Simulation summary

Task: estimate the RPBE on rescaled PBEsol geometries result for the solute Mo on the (0001) surface of Ru in P63/mmc (unreconstructed, with the B step (close-packed, with a triangular microfacet), on the vicinal (01-19) surface with terraces 10.5 Å wide on average, between A and B steps in turn, one Mo per 8.1 Å of step, with Mo in place of a top-layer Ru atom in the terrace's middle).
Answer: μ(Mo) 0.0 μ_B